Computed values

Within r2SCAN meta-GGA, a Si vacancy near the interface of SiO2 on Si0.75Ge0.25(110) strained to Si (8.7 Å into the Si0.75Ge0.25 from interface 1, at a site bonded to 3 Ge + 1 Si) (remark: one site in one model; one charge is only metastable; the same calculation in HSE06 missed its lab check) is found to have an energy of the -1/-2 transition level relative to the valence-band edge of Si0.75Ge0.25 of 0.63 eV and an energy of the -2/-3 transition level relative to the valence-band edge of Si0.75Ge0.25 of 0.96 eV.
B on Si's site with added H near the interface of pseudomorphic Si0.75Ge0.25 on Si(001) (3.4 Å into the Si0.75Ge0.25 from interface 1) was studied in HSE06 hybrid DFT (remark: one site in one model; one charge is only metastable; the passivant doesn't stay bonded at the defect; this method missed its lab check), where its energy of the 0/-2 transition level relative to the valence-band edge of Si0.75Ge0.25 equals 0.99 eV.